DFT results

Task: estimate the r²SCAN-D4//ωB97X-D3(BJ) result for the gas-phase dissociative ionization e⁻ + LiMe → Li + CH3⁺ + 2 e⁻ (remark: not checked against measurements).
Answer: Eth (thermochemical, 0 K) 11.92 eV

Task: estimate the DD-RSH-CAM result for the point defect Ni_i in gallium phosphide (remark: a lower state may be missing; this method missed its lab check).
Answer: highest stable charge state 2 e and lowest charge state that is stable 0.00 e

Task: estimate the r²SCAN+rVV10 result for t-Hf0.5Zr0.5O2:Sc (P42/nmc) with 12.5% Sc on the cation sublattice and 3.12% charge-compensating V_O on the O sublattice (εxx = εyy = -2% referred to the polar phase's (001) plane, this phase's own lowest-energy orientation, one SQS realization, Hf14Zr14Sc4O62).
Answer: CN_eff(O) 3.5 and average bond distance of O to its bonded neighbors 2.144 Å

Q: What does r²SCAN+rVV10 give for the reaction N(surface) + 3 HF(g) → 3 F(surface) + NH3(g) on rearranged form of bare β-Si3N4(0001), after replacing 1.3 N per nm² by 3 F each (1.50 nm² cell) (remark: not checked against measurements; a rebuilt layer, which a real surface needn't reach; its edge-sharing tetrahedra may be unusually reactive)?
A: The integral reaction energy at this coverage, averaged from zero coverage is -8.91 eV and the mean energy of reaction for raising the coverage from 0.7 per nm² to this value is -9.49 eV.